First-principles data

An H atom (neighbours In at 1.89 Å (which has 5 O), In at 2.16 Å (5 O); nearest O at 2.76 and 2.83 Å; H at 1.79 Å) at an O vacancy holding two H (charge +2; as one H on metal and a hydroxyl; the missing O was bonded to 3 In and 1 Zn; nearest metals In at 2.0 Å, In at 2.5 Å, In at 2.6 Å, Zn at 2.6 Å and In at 3.6 Å) in In-Ga-Zn oxide (amorphous, 5:1:3 metal atomic ratio) was studied in HSE06 on r²SCAN geometries (remark: such values missed their lab check, which had only other elements; a learned potential made the glass), where its electric quadrupole coupling constant C_Q of the ²H nucleus equals 0.045 MHz and its electric-field-gradient (EFG) asymmetry η equals 0.18. Within HSE06 on r²SCAN geometries, an H atom (of a hydroxyl; nearest O at 0.988 and 2.70 Å; its O has Zn at 2.07 Å (which has 4 O), Zn at 2.13 Å (4 O), Zn at 2.24 Å (4 O)) at interstitial H (charge -1; as a hydroxyl; nearest metals Zn at 2.2 Å, Zn at 2.4 Å, Zn at 2.4 Å, Zn at 2.4 Å and Zn at 2.4 Å) in amorphous In-Zn oxide (In:Zn = 1:3) (remark: such values missed their lab check, which had only other elements; a learned potential made the glass; it may ionize in a larger cell; metals trap two of the electrons, and in HSE06 such forms are almost never as stable as charge +1) is found to have an electric quadrupole coupling constant C_Q of the ²H nucleus of 0.241 MHz and an electric-field-gradient (EFG) asymmetry η of 0.02. An H atom (neighbours Ga at 1.55 Å (which has 4 O), Ga at 1.86 Å (3 O); nearest O at 2.42 and 2.55 Å) at an O vacancy holding one H (charge -1; as H on metal; the missing O was bonded to 3 Ga; nearest metals Ga at 1.6 Å, Ga at 1.8 Å, Ga at 2.1 Å, Ga at 3.4 Å and Ga at 3.4 Å) in amorphous gallium zinc oxide with an atomic Ga:Zn ratio of 5:1 was studied in LAK on r²SCAN geometries (remark: such values missed their lab check, which had only other elements; a learned potential made the glass; metals trap two of the electrons, and in HSE06 such forms are almost never as stable as charge +1), where its electric quadrupole coupling constant C_Q of the ²H nucleus equals 0.110 MHz and its electric-field-gradient (EFG) asymmetry η equals 0.02. An H atom (neighbours In at 1.78 Å (which has 4 O), Zn at 1.80 Å (4 O); nearest O at 2.55 and 2.70 Å) at an O vacancy holding one H (charge +1; as H on metal; the missing O was bonded to 2 In, 1 Ga and 1 Zn; nearest metals In at 2.0 Å, Zn at 2.2 Å, In at 2.8 Å, Ga at 3.3 Å and Ga at 3.5 Å) in amorphous InGaZnO4 cooled from the melt at 270 K/ps was studied in LAK on r²SCAN geometries (remark: such values missed their lab check, which had only other elements; a learned potential made the glass; includes a lasting rearrangement of the glass), where its electric quadrupole coupling constant C_Q of the ²H nucleus equals 0.075 MHz and its electric-field-gradient (EFG) asymmetry η equals 0.12. An H atom (of a hydroxyl; nearest O at 0.992 and 1.81 Å; its O has In at 2.19 Å (which has 5 O), In at 2.34 Å (6 O), In at 2.37 Å (6 O)) at interstitial H (charge -1; as a hydroxyl; nearest metals In at 2.6 Å, In at 2.7 Å, In at 3.0 Å, In at 3.2 Å and In at 3.2 Å) in In2O3 in the amorphous state was studied in LAK on r²SCAN geometries (remark: such values missed their lab check, which had only other elements; a learned potential made the glass; it may ionize in a larger cell; metals trap two of the electrons, and in HSE06 such forms are almost never as stable as charge +1; includes a lasting rearrangement of the glass), where its electric quadrupole coupling constant C_Q of the ²H nucleus equals 0.216 MHz and its electric-field-gradient (EFG) asymmetry η equals 0.08. An H atom (neighbours Zn at 1.77 Å (which has 4 O), In at 1.95 Å (5 O), In at 2.29 Å (5 O); nearest O at 2.77 and 2.81 Å) at an O vacancy holding one H (charge +1; as H on metal; the missing O was bonded to 2 In and 1 Zn; nearest metals Zn at 1.8 Å, In at 2.0 Å, In at 2.3 Å, In at 3.3 Å and Zn at 3.5 Å) in In-Ga-Zn oxide (amorphous, 2:1:3 metal atomic ratio) was studied in LAK on r²SCAN geometries (remark: such values missed their lab check, which had only other elements; a learned potential made the glass), where its electric quadrupole coupling constant C_Q of the ²H nucleus equals -0.037 MHz and its electric-field-gradient (EFG) asymmetry η equals 0.74. Within r²SCAN, an H atom (of a hydroxyl; nearest O at 0.984 and 1.88 Å; its O has Zn at 1.94 Å (which has 4 O), Zn at 2.03 Å (3 O), Zn at 2.10 Å (4 O)) at interstitial H (charge -1; as a hydroxyl; nearest metals Zn at 2.6 Å, Zn at 2.6 Å, Zn at 2.6 Å, Zn at 2.7 Å and Zn at 2.7 Å) in amorphous gallium zinc oxide with an atomic Ga:Zn ratio of 2:1 (remark: such values missed their lab check, which had only other elements; a learned potential made the glass; metals trap two of the electrons, and in HSE06 such forms are almost never as stable as charge +1; includes a lasting rearrangement of the glass) is found to have an electric quadrupole coupling constant C_Q of the ²H nucleus of 0.235 MHz and an electric-field-gradient (EFG) asymmetry η of 0.01. An H atom (neighbours Zn at 1.58 Å (which has 3 O), Ga at 1.76 Å (4 O); nearest O at 2.35 and 2.44 Å) at an O vacancy holding one H (charge -1; as H on metal; the missing O was bonded to 1 In, 1 Ga and 2 Zn; nearest metals Zn at 1.6 Å, In at 2.0 Å, In at 2.2 Å, Zn at 2.3 Å and Ga at 3.0 Å) in amorphous In-Ga-Zn oxide (In:Ga:Zn = 4:2:3) was studied in r²SCAN (remark: such values missed their lab check, which had only other elements; a learned potential made the glass; it may ionize in a larger cell; metals trap two of the electrons, and in HSE06 such forms are almost never as stable as charge +1), where its electric quadrupole coupling constant C_Q of the ²H nucleus equals 0.088 MHz and its electric-field-gradient (EFG) asymmetry η equals 0.20. Within HSE06 on r²SCAN geometries, an H atom (of a hydroxyl; nearest O at 0.975 and 2.18 Å; its O has Ga at 1.91 Å (which has 4 O), Zn at 2.02 Å (4 O), In at 2.53 Å (5 O)) at interstitial H (charge +1; as a hydroxyl; nearest metals Ga at 2.4 Å, Zn at 2.5 Å, Ga at 2.9 Å, In at 3.0 Å and In at 3.0 Å) in In-Ga-Zn oxide (amorphous, 1:3:2 metal atomic ratio) (remark: such values missed their lab check, which had only other elements; a learned potential made the glass) is found to have an electric quadrupole coupling constant C_Q of the ²H nucleus of 0.267 MHz and an electric-field-gradient (EFG) asymmetry η of 0.07. Within r²SCAN, an H atom (of a hydroxyl; nearest O at 1.011 and 1.57 Å; its O has Zn at 2.01 Å (which has 4 O), Zn at 2.12 Å (4 O), In at 2.14 Å (5 O)) at interstitial H (charge +1; as a hydroxyl; nearest metals Zn at 2.3 Å, Zn at 2.4 Å, Zn at 2.4 Å, In at 2.5 Å and Zn at 2.6 Å) in In-Ga-Zn oxide (amorphous, 1:1:4 metal atomic ratio) (remark: such values missed their lab check, which had only other elements; a learned potential made the glass; includes a lasting rearrangement of the glass) is found to have an electric quadrupole coupling constant C_Q of the ²H nucleus of 0.165 MHz and an electric-field-gradient (EFG) asymmetry η of 0.06. Within LAK on r²SCAN geometries, an H atom (of a hydroxyl; nearest O at 0.983 and 1.80 Å; its O has Ga at 1.95 Å (which has 5 O), In at 2.37 Å (4 O), In at 2.39 Å (6 O)) at interstitial H (charge -1; as a hydroxyl; nearest metals Ga at 2.5 Å, In at 2.7 Å, Ga at 2.8 Å, In at 3.1 Å and Ga at 3.3 Å) in amorphous In-Ga oxide (In:Ga = 1:1) (remark: such values missed their lab check, which had only other elements; a learned potential made the glass; it may ionize in a larger cell; metals trap two of the electrons, and in HSE06 such forms are almost never as stable as charge +1; includes a lasting rearrangement of the glass) is found to have an electric quadrupole coupling constant C_Q of the ²H nucleus of 0.239 MHz and an electric-field-gradient (EFG) asymmetry η of 0.03. Within r²SCAN, an H atom (neighbours In at 1.80 Å (which has 4 O), In at 2.29 Å (5 O); nearest O at 2.64 and 2.67 Å) at an O vacancy holding two H (charge +2; as one H on metal and a hydroxyl; the missing O was bonded to 2 In, 1 Ga and 1 Zn; nearest metals In at 1.6 Å, Ga at 2.4 Å, In at 2.5 Å, Zn at 2.8 Å and In at 3.7 Å) in amorphous In-Ga-Zn oxide (In:Ga:Zn = 4:1:1) (remark: such values missed their lab check, which had only other elements; a learned potential made the glass) is found to have an electric quadrupole coupling constant C_Q of the ²H nucleus of 0.050 MHz and an electric-field-gradient (EFG) asymmetry η of 0.18. An H atom (of a hydroxyl; nearest O at 0.986 and 1.91 Å; its O has In at 2.08 Å (which has 5 O), In at 2.28 Å (4 O), Zn at 2.29 Å (5 O)) at interstitial H (charge -1; as a hydroxyl; nearest metals Zn at 2.3 Å, In at 2.5 Å, In at 2.8 Å, Zn at 2.8 Å and Ga at 3.1 Å) in amorphous In-Ga-Zn oxide (In:Ga:Zn = 1:1:2) was studied in HSE06 on r²SCAN geometries (remark: such values missed their lab check, which had only other elements; a learned potential made the glass; it may ionize in a larger cell; metals trap two of the electrons, and in HSE06 such forms are almost never as stable as charge +1; includes a lasting rearrangement of the glass), where its electric quadrupole coupling constant C_Q of the ²H nucleus equals 0.236 MHz and its electric-field-gradient (EFG) asymmetry η equals 0.06. Within HSE06 on r²SCAN geometries, an H atom (of a hydroxyl; nearest O at 0.980 and 2.07 Å; its O has Zn at 2.14 Å (which has 5 O), In at 2.17 Å (6 O), In at 2.22 Å (6 O)) at interstitial H (charge +1; as a hydroxyl; nearest metals In at 2.6 Å, In at 2.6 Å, Zn at 2.7 Å, Zn at 2.8 Å and Zn at 3.0 Å) in amorphous indium zinc oxide with an atomic In:Zn ratio of 2:1 (remark: such values missed their lab check, which had only other elements; a learned potential made the glass; includes a lasting rearrangement of the glass) is found to have an electric quadrupole coupling constant C_Q of the ²H nucleus of 0.252 MHz and an electric-field-gradient (EFG) asymmetry η of 0.05. An H atom (of a hydroxyl; nearest O at 0.967 and 2.25 Å; its O has In at 2.24 Å (which has 6 O), In at 2.40 Å (6 O), In at 2.44 Å (6 O)) at an O vacancy holding two H (charge +2; as one H on metal and a hydroxyl; the missing O was bonded to 4 In; nearest metals In at 2.1 Å, In at 2.2 Å, In at 2.3 Å, In at 2.3 Å and In at 3.4 Å) in In-Ga-Zn oxide (amorphous, 10:1:1 metal atomic ratio) was studied in HSE06 on r²SCAN geometries (remark: such values missed their lab check, which had only other elements; a learned potential made the glass), where its electric quadrupole coupling constant C_Q of the ²H nucleus equals 0.303 MHz and its electric-field-gradient (EFG) asymmetry η equals 0.05. Within HSE06 on r²SCAN geometries, an H atom (of a hydroxyl; nearest O at 0.978 and 2.04 Å; its O has Ga at 2.07 Å (which has 5 O), In at 2.23 Å (6 O), In at 2.25 Å (5 O)) at interstitial H (charge +1; as a hydroxyl; nearest metals Ga at 2.5 Å, In at 2.7 Å, Zn at 2.7 Å, In at 2.9 Å and Ga at 2.9 Å) in In-Ga-Zn oxide (amorphous, 1:2:1 metal atomic ratio) (remark: such values missed their lab check, which had only other elements; a learned potential made the glass) is found to have an electric quadrupole coupling constant C_Q of the ²H nucleus of 0.258 MHz and an electric-field-gradient (EFG) asymmetry η of 0.05. Within LAK on r²SCAN geometries, an H atom (neighbours Zn at 1.64 Å (which has 3 O), In at 1.85 Å (5 O); nearest O at 2.36 and 2.66 Å) at an O vacancy holding one H (charge -1; as H on metal; the missing O was bonded to 2 In and 2 Zn; nearest metals Ga at 1.6 Å, In at 1.6 Å, Zn at 2.1 Å, Ga at 3.2 Å and Zn at 3.4 Å) in In-Ga-Zn oxide (amorphous, 3:1:1 metal atomic ratio) (remark: such values missed their lab check, which had only other elements; a learned potential made the glass; it may ionize in a larger cell; metals trap two of the electrons, and in HSE06 such forms are almost never as stable as charge +1) is found to have an electric quadrupole coupling constant C_Q of the ²H nucleus of 0.092 MHz and an electric-field-gradient (EFG) asymmetry η of 0.03. An H atom (neighbours In at 1.78 Å (which has 5 O), In at 2.36 Å (5 O); nearest O at 2.54 and 2.67 Å) at an O vacancy holding one H (charge -1; as H on metal; the missing O was bonded to 3 In and 1 Ga; nearest metals Ga at 1.3 Å, In at 1.7 Å, In at 2.6 Å, In at 2.6 Å and In at 3.7 Å) in amorphous indium gallium oxide with an atomic In:Ga ratio of 3:1 was studied in HSE06 on r²SCAN geometries (remark: such values missed their lab check, which had only other elements; a learned potential made the glass; metals trap two of the electrons, and in HSE06 such forms are almost never as stable as charge +1), where its electric quadrupole coupling constant C_Q of the ²H nucleus equals 0.057 MHz and its electric-field-gradient (EFG) asymmetry η equals 0.08. Within r²SCAN, an H atom (neighbours Ga at 1.81 Å (which has 4 O), In at 1.95 Å (5 O); nearest O at 2.40 and 2.47 Å) at interstitial H (charge -1; as H on metal; nearest metals Ga at 1.8 Å, In at 2.0 Å, Zn at 2.4 Å, In at 2.5 Å and Ga at 2.8 Å) in In-Ga-Zn oxide (amorphous, 3:2:1 metal atomic ratio) (remark: such values missed their lab check, which had only other elements; a learned potential made the glass; usually not the lowest form at this charge; includes a lasting rearrangement of the glass) is found to have an electric quadrupole coupling constant C_Q of the ²H nucleus of 0.058 MHz and an electric-field-gradient (EFG) asymmetry η of 0.13. Within LAK on r²SCAN geometries, an H atom (of a hydroxyl; nearest O at 0.997 and 1.70 Å; its O has Ga at 1.91 Å (which has 4 O), Zn at 2.08 Å (5 O), In at 2.57 Å (6 O)) at interstitial H (charge +1; as a hydroxyl; nearest metals Ga at 2.3 Å, Ga at 2.5 Å, Zn at 2.7 Å, Ga at 3.3 Å and In at 3.3 Å) in In-Ga-Zn oxide (amorphous, 2:1:2 metal atomic ratio) (remark: such values missed their lab check, which had only other elements; a learned potential made the glass; includes a lasting rearrangement of the glass) is found to have an electric quadrupole coupling constant C_Q of the ²H nucleus of 0.203 MHz and an electric-field-gradient (EFG) asymmetry η of 0.06. Within HSE06 on r²SCAN geometries, an H atom (neighbours Ga at 1.62 Å (which has 5 O), Ga at 2.19 Å (4 O); nearest O at 2.44 and 2.63 Å) at interstitial H (charge -1; as H on metal; nearest metals Ga at 1.6 Å, Ga at 2.2 Å, Ga at 3.2 Å, Ga at 3.3 Å and In at 3.4 Å) in In-Ga-Zn oxide (amorphous, 1:4:1 metal atomic ratio) (remark: such values missed their lab check, which had only other elements; a learned potential made the glass; usually not the lowest form at this charge; includes a lasting rearrangement of the glass) is found to have an electric quadrupole coupling constant C_Q of the ²H nucleus of 0.071 MHz and an electric-field-gradient (EFG) asymmetry η of 0.06. Within LAK on r²SCAN geometries, an H atom (of a hydroxyl; nearest O at 0.981 and 2.03 Å; its O has Zn at 2.01 Å (which has 4 O), In at 2.14 Å (6 O), In at 2.54 Å (6 O)) at interstitial H (charge -1; as a hydroxyl; nearest metals Zn at 2.5 Å, In at 2.7 Å, Zn at 2.7 Å, In at 3.0 Å and Ga at 3.1 Å) in In-Ga-Zn oxide (amorphous, 2:2:1 metal atomic ratio) (remark: such values missed their lab check, which had only other elements; a learned potential made the glass; metals trap two of the electrons, and in HSE06 such forms are almost never as stable as charge +1) is found to have an electric quadrupole coupling constant C_Q of the ²H nucleus of 0.248 MHz and an electric-field-gradient (EFG) asymmetry η of 0.04. An H atom (neighbours Zn at 1.65 Å (which has 4 O), In at 1.89 Å (5 O); nearest O at 2.55 and 2.68 Å) at an O vacancy holding two H (charge +2; as one H on metal and a hydroxyl; the missing O was bonded to 1 In and 3 Zn; nearest metals Zn at 1.8 Å, In at 2.0 Å, Zn at 2.4 Å, Zn at 2.4 Å and In at 3.6 Å) in amorphous In-Ga-Zn oxide (In:Ga:Zn = 5:1:6) was studied in LAK on r²SCAN geometries (remark: such values missed their lab check, which had only other elements; a learned potential made the glass; includes a lasting rearrangement of the glass), where its electric quadrupole coupling constant C_Q of the ²H nucleus equals 0.057 MHz and its electric-field-gradient (EFG) asymmetry η equals 0.57. An H atom (of a hydroxyl; nearest O at 0.976 and 1.84 Å; its O has Ga at 1.98 Å (which has 5 O), In at 2.29 Å (5 O), In at 2.57 Å (4 O)) at interstitial H (charge -1; as a hydroxyl; nearest metals Ga at 2.6 Å, Ga at 2.6 Å, In at 2.8 Å, Ga at 3.1 Å and Ga at 3.1 Å) in amorphous indium gallium oxide with an atomic In:Ga ratio of 1:5 was studied in LAK on r²SCAN geometries (remark: such values missed their lab check, which had only other elements; a learned potential made the glass; metals trap two of the electrons, and in HSE06 such forms are almost never as stable as charge +1), where its electric quadrupole coupling constant C_Q of the ²H nucleus equals 0.257 MHz and its electric-field-gradient (EFG) asymmetry η equals 0.04. An H atom (neighbours Ga at 1.60 Å (which has 3 O), Zn at 1.78 Å (3 O); nearest O at 2.52 and 2.63 Å) at an O vacancy holding two H (charge +2; as one H on metal and a hydroxyl; the missing O was bonded to 1 Ga and 3 Zn; nearest metals Ga at 1.7 Å, Zn at 2.0 Å, Zn at 2.1 Å, Zn at 2.4 Å and Ga at 3.3 Å) in In-Ga-Zn oxide (amorphous, 1:3:6 metal atomic ratio) was studied in HSE06 on r²SCAN geometries (remark: such values missed their lab check, which had only other elements; a learned potential made the glass; includes a lasting rearrangement of the glass), where its electric quadrupole coupling constant C_Q of the ²H nucleus equals 0.080 MHz and its electric-field-gradient (EFG) asymmetry η equals 0.27. An H atom (of a hydroxyl; nearest O at 0.966 and 2.24 Å; its O has Zn at 2.03 Å (which has 5 O), In at 2.15 Å (5 O), In at 2.30 Å (6 O)) at an O vacancy holding two H (charge +2; as one H on metal and a hydroxyl; the missing O was bonded to 4 In and 1 Zn; nearest metals Zn at 2.0 Å, In at 2.3 Å, In at 2.6 Å, In at 2.7 Å and In at 2.8 Å) in amorphous indium zinc oxide with an atomic In:Zn ratio of 5:1 was studied in LAK on r²SCAN geometries (remark: such values missed their lab check, which had only other elements; a learned potential made the glass), where its electric quadrupole coupling constant C_Q of the ²H nucleus equals 0.298 MHz and its electric-field-gradient (EFG) asymmetry η equals 0.01. Within LAK on r²SCAN geometries, an H atom (of a hydroxyl; nearest O at 0.975 and 1.88 Å; its O has Zn at 1.95 Å (which has 3 O), Zn at 1.98 Å (4 O), Zn at 2.26 Å (5 O)) at an O vacancy holding two H (charge +2; as one H on metal and a hydroxyl; the missing O was bonded to 2 Ga and 1 Zn; nearest metals Ga at 1.7 Å, Ga at 2.1 Å, Zn at 2.2 Å, Zn at 3.3 Å and Zn at 3.5 Å) in amorphous Ga-Zn oxide (Ga:Zn = 1:1) (remark: such values missed their lab check, which had only other elements; a learned potential made the glass) is found to have an electric quadrupole coupling constant C_Q of the ²H nucleus of 0.259 MHz and an electric-field-gradient (EFG) asymmetry η of 0.03. Within r²SCAN, an H atom (neighbours Zn at 1.62 Å (which has 2 O), Zn at 1.75 Å (3 O); nearest O at 2.81 and 2.97 Å) at an O vacancy holding two H (charge 0; as two H on metals; the missing O was bonded to 4 Zn; nearest metals Zn at 1.7 Å, Zn at 1.8 Å, Zn at 2.8 Å, Zn at 2.9 Å and Zn at 3.7 Å) in amorphous gallium zinc oxide with an atomic Ga:Zn ratio of 1:5 (remark: such values missed their lab check, which had only other elements; a learned potential made the glass) is found to have an electric quadrupole coupling constant C_Q of the ²H nucleus of 0.087 MHz and an electric-field-gradient (EFG) asymmetry η of 0.04.